{"compound": "Sn4Ge6S2Te7Se", "space_group": "Pm", "method": "DFT-r2SCAN", "onset of strong absorption (10 per μm) [eV]": 0.857, "reflectance at 589 nm [%]": 71.26, "refractive index at 589 nm": 4.722, "extinction coefficient at 589 nm": 5.743, "refractive index at 193 nm": 1.249, "extinction coefficient at 193 nm": 1.903}
{"compound": "Sr2AuN", "space_group": "P21/m", "method": "DFT-HSE06", "remark": "doubtful: it includes the strain energy of another functional's geometry", "energy of formation [eV per atom]": -0.56}
{"compound": "CoAl11", "space_group": "P-3m1", "system": "neutral Al vacancy (site 4 of 6), 48-atom cell", "method": "DFT-HSE06", "remark": "doubtful", "net spin moment of the cell [μB]": 4.56}
{"compound": "delafossite CuLaO2", "space_group": "R-3m", "system": "substitutional As impurity at the Cu site (AsCu), 1 in 8", "method": "DFT-HSE06", "remark": "doubtful: differences from other cells or methods may come from unequal k-meshes, smearings or other settings", "largest spin moment on one atom [μB]": 0.463}
{"compound": "CuPd4", "space_group": "Fmmm", "method": "BEEF-vdW", "density of states within about 0.4 eV of the Fermi level [states/eV per atom]": 1.527}
{"compound": "CdZnS2", "space_group": "I-42d", "method": "DFT-r2SCAN", "volume [Å³ per atom]": 22.2}
{"compound": "AlGaIn4P6", "space_group": "P3m1", "system": "neutral In-site vacancy (VIn) (site 1 of 4), 48-atom cell, from the pure elements", "method": "MS-B86bl", "remark": "doubtful: it includes the strain energy of another functional's geometry", "defect formation energy [eV]": 3.88}
{"compound": "Zn6Pt3Sr2(10-10) surface", "space_group": "P-62m", "system": "20.0 Å film", "method": "r²SCAN+SOC", "theoretical band gap [eV]": 0.00}
{"compound": "LaZnRhGe2", "space_group": "I-4m2", "system": "(100) surface, 4.2 Å film", "method": "PET-OMat-S (machine-learned potential)", "surface energy [J/m²]": 1.01}
{"compound": "ZrHfY4As5P", "space_group": "Cm", "method": "DFT-PBEsol", "volume [Å³ per atom]": 21.8}
{"compound": "Cu2Co5(100) surface", "space_group": "Immm", "system": "4.9 Å film", "method": "AM05", "remark": "doubtful", "spin polarisation near the Fermi level [%]": -66.51}
{"compound": "In4Mg4Ba5(101) surface", "space_group": "C2/m", "system": "9.4 Å film", "method": "AM05", "remark": "doubtful: the cells may differ in a second way, such as a distortion that only some of them made, so their differences needn't come from the stated change", "density of states within about 0.2 eV of the Fermi level [states/eV per atom]": 0.599}